Calculated properties

compound & symmetry & system & functional & remark & result \\
\hline
LaMg₃Bi₃ & R3̄, #148 & - & HSE06 + spin-orbit coupling & - & intrinsic thermopower at room temperature 146 μV K⁻¹; intrinsic thermopower at 600 K 101 μV K⁻¹; intrinsic thermopower at 900 K 83 μV K⁻¹ \\
Na₈UO₆ & R3̄, #148 & - & r2SCAN+rVV10 & - & sodium phonon band centre 193 cm^-1; uranium phonon band centre 160 cm^-1; oxygen phonon band centre 358 cm^-1 \\
La₃VO₆ & Cmc2₁, #36 & calculated at 300 K & r2SCAN+U & - & a-axis lattice thermal conductivity 2.6 W/(m K); κL along b 2.1 W/(m K); lattice thermal conductivity along the c axis 3.4 W/(m K) \\
NpAs & Fm3̄m, #225 & - & r²SCAN & - & Raman efficiency of the strongest peak 0 ×10⁻⁹ per cm per sr; sum of the scattering efficiencies of all Raman lines 0 ×10⁻⁹ per cm per sr \\
Ba2SrSeO6 & Fm-3m & - & r²SCAN & - & barium phonon band centre 95 cm^-1; strontium phonon band centre 178 cm^-1; selenium phonon band centre 324 cm^-1; oxygen phonon band centre 406 cm^-1 \\
Cu₃TaTeSe₃ & R3m, #160 & calculated at 300 K & r²SCAN & - & κph 4.4 W/(m K); lattice thermal conductivity without isotope scattering 4.5 W/(m K); phonon thermal conductivity for a grain size of 100 nm 2.3 W/(m K); phonon thermal diffusivity Dph 2.7 mm²/s; constant-volume volumetric heat capacity ρc_v 1.67 MJ/(m³ K); heat-capacity-weighted anharmonic phonon linewidth as a percentage of frequency 1.6 \\
BaAl₄Sb₂O₁₂ & I4/m, #87 & - & r²SCAN & - & barium phonon band centre 88 cm^-1; aluminum phonon band centre 423 cm^-1; antimony phonon band centre 253 cm^-1; oxygen phonon band centre 505 cm^-1 \\
Cr4V2O9 & P-3c1 & - & HSE & - & optical permittivity ε_opt 5.42; optical refractive index 2.33; n_max − n_min 0.008; reflectance in the transparent region below the gap 0.159; optical polarizability 21.1 Å³ per formula unit \\
ordered Mg₀.₅Cd₀.₅O & Cm, #8 & - & r²SCAN & signs depend on the cell's orientation & piezoelectric charge constant (d11) -9.3 pC/N; piezoelectric charge constant (d12) 2.8 pC/N; piezoelectric charge constant (d13) 6.2 pC/N; piezoelectric charge constant (d15) -5.0 pC/N; piezoelectric charge constant (d24) 17.1 pC/N; piezoelectric charge constant (d26) 5.0 pC/N \\
VW₄Se₁₀ & R3m, #160 & calculated at 600 K & r2SCAN+rVV10 & - & median mean free path of heat carriers 75 nm; median velocity of the phonons responsible for heat conduction 2.5 km s⁻¹; median phonon lifetime (heat-carrying modes) 26 ps \\
Hg₂P₃Cl & C2/c, #15 & - & HSE & - & optical permittivity ε_opt 9.02; optical refractive index 3.00; n_max − n_min 0.214; reflectance in the transparent region below the gap 0.250; optical polarizability 23.3 Å³ per formula unit \\
chalcopyrite CuBS₂ & - & - & r²SCAN & - & copper phonon band centre 139 cm^-1; boron phonon band centre 561 cm^-1; sulfur phonon band centre 330 cm^-1 \\
Ba2ZnGeO & P21/m & at 300 K & r2SCAN+rVV10 & - & a-axis lattice thermal conductivity 1.4 W/(m K); κL along b 1.8 W/(m K); lattice thermal conductivity along the c axis 1.2 W/(m K) \\
Y₂IrAl₄Ge₂ & I4/mmm, #139 & - & r²SCAN & - & unscreened plasma frequency 3.2 eV; Fermi-surface rms of the electron group velocity 0.59 ×10⁶ m/s; total DOS at the Fermi level (both spins) 0.22 per eV per atom; dimensionless electron–phonon coupling (EPC) strength λ 0.23; electron-phonon coupling parameter for transport 0.25; energy below which phonons contribute 50% of the transport coupling constant λtr 17 meV \\
Fe₆O₇F₅ & C2, #5 & calculated at 300 K & r2SCAN+U & - & κph 6.3 W/(m K); lattice thermal conductivity without isotope scattering 6.3 W/(m K); phonon thermal conductivity for a grain size of 100 nm 4.6 W/(m K); phonon thermal diffusivity Dph 2.1 mm²/s; constant-volume volumetric heat capacity ρc_v 3.00 MJ/(m³ K); heat-capacity-weighted anharmonic phonon linewidth as a percentage of frequency 2.1 \\
CaCu5-type YCu5 & P6/mmm & - & r²SCAN & - & yttrium phonon band centre 124 cm^-1; copper phonon band centre 162 cm^-1 \\